CaBe2P2 (P-3m1, trigonal); r²SCAN shifted to the HSE06 gap; computed offset of the absorption onset above the band gap 1.18 eV; direct absorption onset at α = 10 μm⁻¹ 2.90 eV; direct-transition absorption coefficient α(589 nm) 0.00 per μm; photovoltaic efficiency limit of a 0.5 μm film from direct optical transitions 6.7 %
Y2ScPtAu2In3 (Amm2, orthorhombic); DFT-r2SCAN; elastic shear modulus 42.7 GPa; Young modulus 112 GPa; Poisson ratio 0.32; calculated density 9.85 g/cm³; bulk modulus of elasticity 100 GPa; universal anisotropy 1.7
Pd4Cu5Al (P-1); DFT-r2SCAN; formation energy -0.31 eV per atom
La2NiPuO8 (P-1, triclinic); r²SCAN+U shifted to the HSE06 gap; principal refractive index at 589 nm (39° from a) 2.20; refractive index at 589 nm at 38° to the c axis 2.60; principal refractive index at 589 nm (53° from a) 2.69
NbPd9Au2 (P4/mmm, tetragonal); DFT-r2SCAN; absorption cross section per unit volume of a small sphere in water from 400 to 700 nm 13 μm²/μm³; absorption cross section per unit volume of a small sphere in water from 700 to 1350 nm 3.4 μm²/μm³
C17H14NOP (P-1); r²SCAN+rVV10; mean net atomic charge of C from Bader analysis -0.03 e; mean net atomic charge of H from Bader analysis 0.10 e; mean net atomic charge of P from Bader analysis 1.72 e; mean net atomic charge of O from Bader analysis -1.26 e; mean net atomic charge of N from Bader analysis -1.35 e
MnSnF6 (R-3, rhombohedral); r²SCAN+U; E above hull 0.0 meV per atom; calculated density 4.13 g/cm³; formation enthalpy with spin-orbit coupling -2.847 eV per atom [observed: density = 3.98 g/cm³ (LiSbF6 type, pycnometry)]
Ni3TiS4 (P-43m); DFT-r2SCAN (remark: With all its spins parallel, the crystal lies 19 meV per spin above this order in r2SCAN, which is far more than in the model. So its spins don't follow the model, and none of these values can be relied on); mean atomic spin moment of nickel including its induced spin density 1.07 μB
HfPt2Zn2 (Fddd, orthorhombic); DFT-r2SCAN; magnitude of the Zn quadrupole coupling constant 19.3 MHz; highest NQR transition frequency for Zn 5.75 MHz
Ba2YUS6 (P21/c); r²SCAN+rVV10; electron effective mass m* along a direction tilted 20° from the reciprocal axis a* 2.5 m0; electron effective mass along b 3.7 m0
EuDy2S4 (Pnma, orthorhombic); DFT-r2SCAN; elastic modulus c44 44.2 GPa; elastic modulus c55 25.5 GPa; elastic modulus c66 33.6 GPa
Zn3Ti2O7 (Cmc21, orthorhombic); DFT-r2SCAN; hole effective mass along the c axis 3.1 m0; effective mass of holes in the a direction 3.2 m0; effective hole mass parallel to b 7.0 m0
LaFeAl5 (P4/mmm, tetragonal); DFT-r2SCAN; partial DOS of La 5d states at EF per eV and La atom 0.33; partial DOS of La 4f states at EF per eV and La atom 0.059; partial DOS of Fe 3d states at EF per eV and Fe atom 0.53; partial DOS of Al 3p states at EF per eV and Al atom 0.15
Ag6InSb (P4/mmm, tetragonal); DFT-r2SCAN; imaginary part of the interband dielectric function at 0.5 eV 121; imaginary part of the interband dielectric function at 0.75 eV 68; imaginary part of the interband dielectric function at 1 eV 28; imaginary part of the interband dielectric function at 1.25 eV 17; imaginary part of the interband dielectric function at 1.5 eV 14; imaginary part of the interband dielectric function at 2 eV 13
TlInCr2O8 (C2/m, monoclinic); DFT-r2SCAN; E above hull 0.0 meV per atom; cohesive energy Ec 4.60 eV per atom; calculated density 4.63 g/cm³; formation enthalpy with spin-orbit coupling -1.733 eV per atom
Bi2PuO4Te (P4/mmm); DFT-HSE06; computed Eg 0.00 eV